Task: estimate the r2SCAN+rVV10 result for hexagonal FePd(10-10) in #194 (d_slab = 4.6 Å).
Answer: electronic density of states near the Fermi level (within about 0.2 eV) 0.807 states/eV per atom, spin polarization near the Fermi level -61.72 % and maximum spin magnetic moment on a single atom 3.095 μB

Task: estimate the DFT (PBEsol) result for the (111) surface of diamond-cubic Ge in Fd-3m (6.6 Å film, hydrogen-capped).
Answer: conduction band minimum below the vacuum level 3.93 eV

Q: What does r2SCAN meta-GGA give for Co substituting for Ni in TiNiSi2 in Pmmm (1 in 8)?
A: The substitutional energy is 0.32 eV.

Task: estimate the DFT (PBEsol) result for Mn substituting for Na in NaGaS2 in I-42d (1 in 8).
Answer: a-axis lattice constant 6.223 Å, cell length c 9.312 Å, average distance from the dopant site to its 4 nearest neighbors 2.436 Å and ΔV/V (per-atom volumes) -1.268 %